Computed values

## NbWRu2Ni4Si10 (C2), at 3 GPa
PBEsol results
calculated band gap: 0.00 eV

## Co2 Ni1 Sn1 (P4/mmm)
PBEsol results
volume: 12.4 Å³/atom

## Ag2 Au5 Mg1 (I4/mmm), -0.75% equibiaxial strain in (100)
PBEsol results
volume: 16.7 Å³/atom

## Hf1 O4 Zr1 (Cmmm), +2.25% [100]/[001] shear strain
r2SCAN results
remark: doubtful
electron effective mass: 0.87 m_e